DFT results

TiN in Fm-3m, cleavage through a sheet of interstitial B in the (100) plane, 2.79 B per nm² or 1 per 4 primitive cells of the plane, neutral cell, cut between atomic planes 2.12 Å apart, with Ti and N outermost on both sides by RPBE on rescaled r2SCAN geometries (remark: not checked against measurements; may be of another magnetic state) → change in the work of rigid separation from the pure host value, per boron atom -1.54 eV, σ<sub>max</sub> of the rigid traction–separation curve (estimated at the r²SCAN peak position) 24.2 GPa, relative change in cohesive strength vs. the pure crystal (estimated at the r2SCAN peak-stress separation) -10.3 %